Computed values

- NH₂/H-terminated Si(100)-(2×1) (one of each per dimer, all NH₂ on the same side of the dimer row), band of the scissor of NH2 bonded to Si (4 modes per cell) at the reacting site before the step N-H* + HfCl4 → N-HfCl3* + HCl, in-plane cell area of 1.2 nm²: r2SCAN+rVV10 intensity-weighted centroid of the harmonic frequencies 1568 cm-1, harmonic wavenumber with deuterium substituted for hydrogen 1162 cm-1
- α-cristobalite SiO2(101) with 4.9 single silanols per nm², band of the bend of OH bonded to Si (mixed with the motion of the slab's own bonds; the higher in wavenumber of 2 such; one mode per cell) at the reacting site before the step O-H* + Si(nPr)Cl3 → O-SiCl3* + C3H8, 1.6 nm² cell: rev-vdW-DF2 (remark: such values missed their lab check in r2SCAN+rVV10) ω_harm 975 cm-1